Computed values

Compound  Case  Theory  Remark  Segregation energy from the same defect in bulk WSi2 (negative if bound) [eV]
diffusion of the W vacancy along the coincidence interface of tetragonal WSi2(110) with N-terminated TiN(111)  domain-matched at 4:9 surface unit cells, 0.2° twist, TiN carrying strains of 1.2% and 0.4%  r2SCAN  this method missed its lab check; an idealized interface  -2.87